v2-sregTM gives Cu₂HgPbS₄ [I4̄2m, tetragonal] a D(E) averaged from about 0.2 eV below to about 0.2 eV above E_F of 0.268 states/eV per atom.

r2SCAN+rVV10 predicts that Ti6As [P-31m] has a D(E) averaged from about 0.2 eV below to about 0.2 eV above E_F of 0.551 states/eV per atom.